First-principles data

We ran RPBE//rev-vdW-DF2 on the reaction CH₃CH(CH)NC(CH₃)N* + O* → CH₃CH(C)NC(CH₃)N* + OH* on the Co(0001) surface (remark: not checked against measurements) and found that its ΔE_rxn (species adsorbed separately) is -0.16 eV. When amorphous indium zinc oxide (2:1 In:Zn) with one O replaced by N (at an O site originally bonded to Zn at 1.87 Å, In at 2.04 Å, Zn at 2.05 Å) is calculated with HSE06 (relaxed in HSE06) (remark: a learned potential made the glass; not checked against measurements, and a related check on crystals missed; one site in one model), the incorporation energy of ½N₂ into the O vacancy (initial charge 0, final charge -1, Fermi energy at the CBM, negative if exothermic) is 1.86 eV and the incorporation energy of ½N₂ into the O vacancy (initial charge +2, final charge -1, Fermi energy at the CBM, negative if exothermic) is 0.96 eV. When the band of the Si-N stretch of NH2 bonded to Si (mixed with the motion of the slab's own bonds; one mode per cell) at the reacting site before the step N-H* + SiH3(NiPr2) → N-SiH3* + HNiPr2 on β-Si₃N₄(0001) with NH₂ and NH coverages of 6.0 and 6.0 nm⁻² (simulation cell of 1.5 nm²) is calculated with rev-vdW-DF2, the mean length of the bonds involved in the stretch is 1.741 Å. We ran scalar-relativistic LDA on a single gas-phase pair of neutral Ti and Hf atoms (ΔE = E_pair − ΣE_atom, lowest electronic state identified) (remark: not checked against measurements) and found that its interaction energy at a separation of 0.3 Å is 8884.1 eV, its interaction energy at a separation of 0.35 Å is 5910.6 eV, its interaction energy at a separation of 0.4 Å is 4027.4 eV, its interaction energy at a separation of 0.45 Å is 2796.6 eV, its interaction energy at a separation of 0.5 Å is 1991.3 eV and its interaction energy at a separation of 0.6 Å is 1079.3 eV. We ran rev-vdW-DF2//r2SCAN+rVV10 on the reaction O-H* + O-SiHCl2* → (O)2SiHCl* + HCl (later ligand exchange; following O-H* + SiHCl3 → O-SiHCl2* + HCl; the grafted Si is bonded to one O of the surface) on amorphous SiO₂ surface bearing 4.1 OH groups per nm² (surface supercell of 1.45 nm²) (remark: r2SCAN+rVV10 missed its lab check on barriers; one patch of a glass that a learned potential made) and found that its activation barrier is 1.03 eV, its reverse barrier height with respect to the products in their adsorbed state is 1.05 eV and its overall energy barrier including desorption (largest rise from any state to a later one) is 1.03 eV. We ran r2SCAN meta-GGA on a substitutional lithium impurity at the scandium site in L12 Al₃Sc (remark: not checked against measurements) and found that its principal value of the isotropic elastic dipole tensor, P (positive = expansive) is -1.5 eV. We ran transition-state theory on ωB97M-V//r2SCAN+rVV10 on (cyclopentadienyl)tris(dimethylamido)hafnium adsorbed on a full inhibitor layer of pyrrole (bound by pyrrole + OH* → C4H4N* + H2O; 3.3 per nm²), less one molecule per cell, on a-HfO₂ with an OH site density of 6.7 sites/nm² (cell footprint 1.19 nm², gas pressure set to 10 Pa) (remark: not checked against measurements; one patch of a glass that a learned potential made; with estimated vibrations) and found that its log10 θ_mol,eq (fractional, non-reactive) at 250 °C is -1.7. When the band of the Si-H stretch of SiH bonded to two Si (one mode per cell) at the reacting site after the step Cl* + H* → HCl(g) (with both atoms from the first of two neighbouring top atoms that aren't dimerised (SiH-Cl and SiH-H); each site atom also has an outer H) on Si(001)-(2×1) surface terminated with hydrogen except at the reaction site (simulation cell of 2.4 nm²) is calculated with r2SCAN+rVV10 (remark: the product may have lower forms), the harmonic normal-mode frequency is 2166 cm⁻¹, the ν_anh (Morse estimate) is 2086 cm⁻¹ and the harmonic frequency ω of the deuterated analog (D for H) is 1558 cm⁻¹.